Simulation summary

BaNiTeO6 in P312, #149 | r²SCAN | magnetic moment 0.00 μB per atom
NaCaPt2Ge in C2, #5, (111) facet | r²SCAN | surface energy 0.92 J/m²
Al7RuW12O48 in P1 | r²SCAN | bulk modulus 45 GPa
BiZn8In7Al8O32 in C2/m | r²SCANh | magnetic moment 0.00 μB per atom
HoPdGa4 in Cmcm, #63, interstitial H | r²SCAN (remark: 4f moments left out) | binding energy of one added H atom -0.59 eV | volume that one added H atom takes up 4.3 Å³ | change of the cell's net moment with one H atom added 0.00 μB
LaNiSb in P63/mmc, #194 | r²SCAN+rVV10 | energy of the cheapest swap of two unlike atoms 2.52 eV
Sr3Ga2O6 in R-3 | r²SCAN | shear modulus 41 GPa | Young's modulus 108 GPa
AcAu2Cd4 in P42/mnm | r²SCAN | bulk modulus 73 GPa